Calculated properties

With HSE06, we obtain for a neutral Ga vacancy (site 2 of 3) in Ca5Ga3 (space group Fmmm) (Ga-rich environment, 32 atoms per supercell) (remark: doubtful: it includes the strain energy of another functional's geometry) an E_f of 1.2 eV.
Calculations on Ca6Ge2O (space group P21/c) with HSE06 yield a theoretical width of the largest electronic gap close to E_F of 0.869 eV and a theoretical energy of the lowest unoccupied state relative to the highest occupied state of 0.869 eV.
Calculations on substitutional Pb on the Rh site in ScZnRhO4 (space group Imma) (1 of 4 replaced) with PBEsol (remark: doubtful) yield a total spin magnetic moment of the cell of 0.289 μ_B and a largest atomic spin magnetic moment of 0.043 μ_B.
Calculations on RbK3In4Sb4H4 (space group R3m) with PBEsol0 yield a theoretical energy gap of 2.0 eV.